DFT results

RPBE on rescaled rev-vdW-DF2 geometries gives outward hopping of atomic oxygen at Si-terminated tetragonal WSi2(112) (8 O* per cell, areal density 9.7 nm⁻², weakest-binding O emerging from its minimum-energy site ≤ 2.15 Å deep to its minimum-energy surface site, other O* staying adsorbed) (remark: not checked against measurements; the layer reconstructs the surface, and other reconstructions may be lower; metastable, as a structure with another adatom moved lies lower) an Ea (overall, without ZPE) of 0.17 eV.